Simulation summary

We ran r2SCAN+rVV10 on the etch step (*O)SiF3 + CH3F(g) → *OCH3 + SiF4(g) (CH3F breaking the last Si-O back bond; once the site has reacted with 2 HF) on amorphous SiO2 with 4.1 F per nm² (at the Si that starts bonded to F at 1.56, F at 1.57, F at 1.57 and O at 1.60 Å, whose 1.60 Å bond breaks, 1.45 nm² cell) (remark: one patch of a glass that a learned potential made; one site of one small amorphous model; the surface is metastable, as it has a lower form; charges from the smooth valence density) and found that its AIM atomic charge of the reacting O at the TS geometry is -1.52 e, its AIM atomic charge of the reacting Si at the TS geometry is 3.30 e, its AIM atomic charge of the reacting C at the TS geometry is 0.03 e and its AIM atomic charge of the reacting F at the TS geometry is -0.77 e.